{"compound": "trigonal HfPbS3Te", "space_group": "P3m1", "system": "constrained to the HfSnS3Te lattice", "method": "rVV10", "N(E) within ~0.2 eV of EF [states/eV per atom]": 0.478}
{"compound": "hexagonal Mo4AuC2As", "space_group": "P-6m2", "method": "SCAN", "N(E) within ~0.2 eV of EF [states/eV per atom]": 0.580}
{"compound": "cubic AuCuZnAl", "space_group": "F-43m", "method": "r2SCAN", "N(E) within ~0.2 eV of EF [states/eV per atom]": 0.175, "⟨vF⟩ [10⁵ m/s]": 14.78}
{"compound": "rhombohedral TiNiSi4", "space_group": "R-3m", "system": "+1.5% [11-20] uniaxial strain", "method": "PBEsol", "N(E) within ~0.2 eV of EF [states/eV per atom]": 0.355, "elastic strain energy [meV atom⁻¹]": 1.600, "uniaxial stress (+ tensile, − compressive) [GPa]": 2.313}
{"compound": "HfNbO4", "space_group": "I-4m2", "system": "at 8 GPa", "method": "HSE06", "N(E) within ~0.2 eV of EF [states/eV per atom]": 0.467}
{"compound": "Cu3AsSe4", "space_group": "P-43m", "system": "at 0.5 GPa", "method": "rMS-RPBEl", "N(E) within ~0.2 eV of EF [states/eV per atom]": 0.389}
{"compound": "tetragonal TiZnBi", "space_group": "I4/mmm", "system": "applied [110]–[001] shear of +3.6%", "method": "HSE06", "N(E) within ~0.2 eV of EF [states/eV per atom]": 0.415, "elastic strain energy [meV atom⁻¹]": 3.702, "shear stress τ [GPa]": 1.621}
{"compound": "tetragonal TiCoAl", "space_group": "I4mm", "system": "-1.5% axial strain along [001] at fixed cross-section", "method": "HSE06", "N(E) within ~0.2 eV of EF [states/eV per atom]": 0.556, "⟨vF⟩ [10⁵ m/s]": 3.079, "elastic strain energy [meV atom⁻¹]": 2.248, "uniaxial stress (+ tensile, − compressive) [GPa]": -3.575}
{"compound": "rhombohedral LaNiCuZn", "space_group": "R3m", "system": "constrained to the YNiCuZn lattice", "method": "HSE06", "N(E) within ~0.2 eV of EF [states/eV per atom]": 0.484, "⟨vF⟩ [10⁵ m/s]": 5.330}
{"compound": "tetragonal Mg2YSi2", "space_group": "P4/mmm", "system": "(001)-plane biaxial strain: -0.8%", "method": "PBEsol", "N(E) within ~0.2 eV of EF [states/eV per atom]": 0.372, "elastic strain energy [meV atom⁻¹]": 1.257, "half-trace of the in-plane stress tensor (compression negative) [GPa]": -1.270}
{"compound": "rhombohedral CaNiCu2", "space_group": "R3m", "method": "PBEsol", "N(E) within ~0.2 eV of EF [states/eV per atom]": 0.449, "⟨vF⟩ [10⁵ m/s]": 5.585, "Voigt–Reuss–Hill shear modulus [GPa]": 33.45, "Young's modulus (Voigt–Reuss–Hill average) [GPa]": 86.80, "elastic modulus C11 [GPa]": 183.8, "elastic modulus C12 [GPa]": 66.20}
{"compound": "tetragonal Nb2VAu", "space_group": "P4/mmm", "method": "rSCAN", "N(E) within ~0.2 eV of EF [states/eV per atom]": 0.859, "⟨vF⟩ [10⁵ m/s]": 3.934}
{"compound": "Sc2SeS", "space_group": "P63/mmc", "method": "LDA", "N(E) within ~0.2 eV of EF [states/eV per atom]": 0.345, "energy per atom referenced to the R3m structure [meV atom⁻¹]": -37.07}
{"compound": "cubic TiRu3", "space_group": "Pm-3m", "method": "HSE06", "N(E) within ~0.2 eV of EF [states/eV per atom]": 0.818, "⟨vF⟩ [10⁵ m/s]": 6.084}
{"compound": "tetragonal Mg4LaCd", "space_group": "P4/mmm", "method": "LDA (VWN)", "N(E) within ~0.2 eV of EF [states/eV per atom]": 0.551}
{"compound": "hexagonal Ru2Ni", "space_group": "P-62m", "method": "r2SCAN", "N(E) within ~0.2 eV of EF [states/eV per atom]": 1.125, "Drude ħω_p (rms average over x, y and z) [eV]": 4.804, "intraband plasma frequency ωp (E ∥ ab) [eV]": 4.487, "unscreened plasma frequency along c [eV]": 5.383, "(ρλ)_avg over directions [10⁻¹⁶ Ω m²]": 6.967, "resistivity–mean free path product in the basal plane [10⁻¹⁶ Ω m²]": 8.074}
{"compound": "hexagonal HfReSi", "space_group": "P-62m", "method": "TPSS", "N(E) within ~0.2 eV of EF [states/eV per atom]": 0.262}
{"compound": "hexagonal Mo2SnN", "space_group": "P6_3/mmc", "method": "r2SCAN", "N(E) within ~0.2 eV of EF [states/eV per atom]": 0.749}
{"compound": "Pd2NiSn", "space_group": "P4/mmm", "method": "HSE06", "N(E) within ~0.2 eV of EF [states/eV per atom]": 0.298, "⟨vF⟩ [10⁵ m/s]": 2.892}
{"compound": "orthorhombic In2Ga2N3As", "space_group": "Pmm2", "system": "(010)-plane biaxial strain: +2.4%", "method": "r2SCAN", "N(E) within ~0.2 eV of EF [states/eV per atom]": 0.093, "elastic strain energy [meV atom⁻¹]": 12.70, "half-trace of the in-plane stress tensor (compression negative) [GPa]": 5.252}
{"compound": "MgHg4O5", "space_group": "I4/m", "method": "N12", "N(E) within ~0.2 eV of EF [states/eV per atom]": 0.323}
{"compound": "Cu2Al", "space_group": "Fm-3m", "system": "on the lattice of Au2Al", "method": "MS2", "N(E) within ~0.2 eV of EF [states/eV per atom]": 0.446, "⟨vF⟩ [10⁵ m/s]": 10.14}
{"compound": "hexagonal Lu2CS", "space_group": "P6_3/mmc", "system": "constrained to the Sc2CS lattice", "method": "LDA", "N(E) within ~0.2 eV of EF [states/eV per atom]": 0.129}
{"compound": "orthorhombic Rh3AsP", "space_group": "I2_12_12_1", "system": "(100)-plane biaxial strain: +0.8%", "method": "r²SCAN+rVV10+SOC", "N(E) within ~0.2 eV of EF [states/eV per atom]": 0.471, "elastic strain energy [meV atom⁻¹]": 1.895, "half-trace of the in-plane stress tensor (compression negative) [GPa]": 2.639}